{"formula": "Co2Ni3Ag", "sg": "P4/mmm", "case": "-1.5% biaxial strain in the (001) plane", "xc": "r²SCAN", "lowest Γ-point phonon frequency excluding acoustic modes (imaginary reported as negative) [cm⁻¹]": 82.30}
{"formula": "Ni2CuAl", "sg": "No. 139", "case": "under biaxial strain of -0.5% in the (001) plane", "xc": "PET-OMat-S (machine-learned potential)", "lowest Γ-point phonon frequency excluding acoustic modes (imaginary reported as negative) [cm⁻¹]": 191.8}
{"formula": "beta-vanadia", "xc": "HSE06+D3(BJ)", "lowest Γ-point phonon frequency excluding acoustic modes (imaginary reported as negative) [cm⁻¹]": 93.77}
{"formula": "BeZn4S3Te2", "sg": "No. 160", "case": "under biaxial strain of -1% in the (10-10) plane", "xc": "PET-OMat-S (machine-learned potential)", "lowest Γ-point phonon frequency excluding acoustic modes (imaginary reported as negative) [cm⁻¹]": 30.75}